Calculated properties

At the r2SCAN meta-GGA level, Sr4OSe3 in Pmmm, No. 47 (remark: without LO-TO splitting) shows a highest phonon wavenumber at q = 0 (without LO–TO splitting) of 242 cm-1.

According to MACE-MPA-0 (machine-learned potential), Sc2GeSe in P63/mmc, No. 194 (remark: without LO-TO splitting) has a highest phonon wavenumber at q = 0 (without LO–TO splitting) of 247 cm-1.

According to GGA-PBEsol, AuLaOS in P4/nmm, No. 129 (remark: without LO-TO splitting) has a highest phonon wavenumber at q = 0 (without LO–TO splitting) of 441 cm-1.

At the HSE06 hybrid DFT level, Nb2Hf in Cmmm, No. 65 (lattice fixed to that of TaNb2) (remark: without LO-TO splitting) shows a highest phonon wavenumber at q = 0 (without LO–TO splitting) of 229 cm-1.